r2SCAN+D3(BJ) predicts that the (010) surface of Ba2SrAl2As4 (C2/m) (4.2 Å film) (remark: doubtful: it includes the strain energy of another functional's geometry) has a specific surface energy of 0.64 J/m². r2SCAN+SOC predicts that a (001)-oriented surface of SrMg2Rh (Cmcm) (t_film = 4.0 Å) has a specific surface energy of 0.78 J/m². LDA predicts that a (110)-oriented surface of ScNi2Sb (Fm-3m) (t_film = 4.4 Å) has a specific surface energy of 1.41 J/m². r2SCAN predicts that a (10-10)-oriented surface of Y3RuIn3Ge2 (P-62m) (t_film = 6.3 Å) has a specific surface energy of 1.16 J/m². HSE06 predicts that a (11-20)-oriented surface of ZnGa4As4S (R3m) (t_film = 7.9 Å) has a specific surface energy of 0.61 J/m². PBEsol gives a (010)-oriented surface of TiMo (Pmmn) (t_film = 14.1 Å) a specific surface energy of 2.79 J/m². LDA gives the (101) surface of α-cristobalite GeO2 (P41212) (8.2 Å film) a specific surface energy of 0.67 J/m². PET-OMat-S (machine-learned potential) gives a (11-20)-oriented surface of BaTiH4 (R-3m) (t_film = 6.9 Å) a specific surface energy of -0.13 J/m². r2SCAN+D3(BJ) gives a (110)-oriented surface of Ra2LuMoO6 (Fm-3m) (t_film = 11.8 Å) a specific surface energy of 1.54 J/m². PET-OMat-S+D3(BJ) (machine-learned potential) predicts that the (100) surface of In2PSb (C2) (17.5 Å film) has a specific surface energy of 0.61 J/m². PBEsol predicts that a (001)-oriented surface of Ni3Cu4 (C2/m) (t_film = 10.4 Å) has a specific surface energy of 2.23 J/m². r2SCAN gives a (10-10)-oriented surface of MnIr3Al2 (P-3m1) (t_film = 3.7 Å) (remark: doubtful) a specific surface energy of 2.72 J/m². r2SCAN+SOC predicts that a (100)-oriented surface of Ni2AgSn (Ama2) (t_film = 4.4 Å) (remark: doubtful: it includes the strain energy of another functional's geometry) has a specific surface energy of 0.98 J/m². HISS+SOC gives a (110)-oriented surface of LuAlSi (Cmcm) (t_film = 14.7 Å) (remark: doubtful: it includes the strain energy of another functional's geometry) a specific surface energy of 1.63 J/m². SevenNet-0 (machine-learned potential) gives a (010)-oriented surface of Sc6GeS5 (C2/m) (t_film = 5.5 Å) a specific surface energy of 0.98 J/m². PBEsol predicts that a (100)-oriented surface of Hg4ZnSe2Te3 (Imm2) (t_film = 4.4 Å) has a specific surface energy of 0.17 J/m².